cubic strontium titanate in Pm-3m, cubic, substitutional Zr on the Sr site (ZrSr) / r²SCAN with HSE06 band edges (remark: further charges may be stable; The perfect crystal gains by a distortion that a defect or a carrier set off in another calculation, so it is probably unstable at 0 K, and these numbers are for the undistorted form) / transition level above valence band (+2/+1) 3.33 eV / transition level below conduction band (+2/+1) 0.00 eV / transition level above valence band (+1/0) 3.34 eV / transition level below conduction band (+1/0) 0.00 eV